Calculated properties

* CH2CH2OH adsorbed on Ir(111) precovered with 1.9 (EtCp) per nm², 1.61 nm² cell: RPBE//rev-vdW-DF2 (remark: the same calculation in rev-vdW-DF2 missed its lab check on clean surfaces) ΔE_f (vs. CH4(g), H2O(g), H2(g)) 2.66 eV
* amorphous silicon nitride with excess silicon and 13 at.% incorporated H (SiN:H, simulated as Si52N56H16), reaction Si-H + NH3 → Si-NH2 + H2 of one molecule with one Si-H bond, average of 3 typical bonds: r²SCAN on r²SCAN+rVV10 geometries (remark: barely checked against measurements; the glass is a bond-switching model; probably about 0.2 eV too low, to judge by coupled cluster on molecules; at some sites a higher saddle may lie on the way; at some sites it includes the molecule's move from another atom, where it may react more easily) activation energy E_a from the lowest-energy pre-reaction state at the bond 1.43 eV